First-principles data

When an ordered monolayer of the carboxylic acid C7H6O2 (R-COOH → RCOO* + H*, R = phenyl, H* on a surface anion) on clean α-Al2O3(0001) surface (3.41 molecules/nm², 2 per cell) is calculated with rev-vdW-DF2, the mean number of adsorbate–substrate bonds is 1.5 per molecule and the mean O_ads–Al_surf bond length is 1.84 Å.
When an ordered monolayer of the phosphonic acid C2H7O3P (R-PO(OH)2 → RPO3H* + ½ H2, R = ethyl) on Ru(0001) (clean surface) (3.17 molecules/nm², 1 per cell) is calculated with rev-vdW-DF2, the mean number of adsorbate–substrate bonds is 3 per molecule and the mean O_ads–Ru_surf bond length is 2.25 Å.
We ran rev-vdW-DF2 on an ordered monolayer of the thiol C6H6S (R-SH → RS* + H*, R = phenyl, H* on a surface anion) on pristine m-ZrO2(-111) (4.51 molecules/nm², 2 per cell) (remark: protons moved, so the layer isn't quite the equation's product) and found that its mean number of adsorbate–substrate bonds is 1 per molecule and its mean S_ads–Zr_surf bond length is 2.71 Å.
When an ordered monolayer of the carboxylic acid C13H10O2 (R-COOH → RCOO* + H*, R = biphenyl-4-yl, H* on a surface anion) on pristine anatase TiO2(101) (5.17 molecules/nm², 2 per cell) is calculated with rev-vdW-DF2 (remark: protons moved, so the layer isn't quite the equation's product), the mean number of adsorbate–substrate bonds is 1 per molecule and the mean O_ads–Ti_surf bond length is 2.09 Å.
We ran rev-vdW-DF2 on an ordered monolayer of the thiol C7H8S (R-SH → RS* + ½ H2, R = benzyl) on W(110) (clean surface) (4.04 molecules/nm², 2 per cell) and found that its mean number of adsorbate–substrate bonds is 3.5 per molecule and its mean S_ads–W_surf bond length is 2.59 Å.
We ran rev-vdW-DF2 on an ordered monolayer of the carboxylic acid C13H10O2 (R-COOH → RCOO* + ½ H2, R = biphenyl-4-yl) on pristine TiN(100) (3.2 molecules/nm², 2 per cell) and found that its mean number of adsorbate–substrate bonds is 2 per molecule and its mean O_ads–Ti_surf bond length is 2.08 Å.
When an ordered monolayer of C6H6O (R-OH → RO* + ½ H2, R = phenyl) on Cu(111) (clean surface) (3.64 molecules/nm², 1 per cell) is calculated with rev-vdW-DF2, the mean number of adsorbate–substrate bonds is 2 per molecule and the mean O_ads–Cu_surf bond length is 2.02 Å.
When an ordered monolayer of the amine C6H7N (R-NH2 → RNH2*, R = phenyl) on pristine m-WO3(001) (1.84 molecules/nm², 1 per cell) is calculated with rev-vdW-DF2, the mean number of adsorbate–substrate bonds is 1 per molecule and the molecule–substrate bond length d(N–W) is 2.39 Å.